compound; symmetry; case; theory; result; measured
tetragonal CsInS₂; I4̄m2; -; DSH; calculated E_g^dir 3.507 eV; -
indium antimonide (InSb); -; -1% uniaxial strain along [110]; PBEsol; "κ_l,avg (300 K) 13.69 W/(m K); average lattice thermal conductivity of the isotopically pure crystal at 300 K 13.78 W/(m K)"; unstrained InSb (F-43m): thermal conductivity = 0.18 W/(cm K) (300 K)
monoclinic Ge₂LuO₇Sc; C2; -; r2SCAN+rVV10; electron effective mass m* 0.45 m_e; -
RbNaBe2P2; P4mm; -; r2SCAN; formation energy -0.50 eV/atom; -